| Formula | Space group | Functional | Formation energy [eV/atom] |
|---|---|---|---|
| Al$_{2}$IrV | #123 | DFT-PBEsol | -0.47 |
| Zr$_{3}$S$_{4}$Te$_{2}$ | #156 | rVV10 | -1.41 |
| KNaH4N2 | Pm | optB88-vdW | -0.39 |
| V$_{4}$SiC$_{2}$S | #187 | DFT-r2SCAN | -0.73 |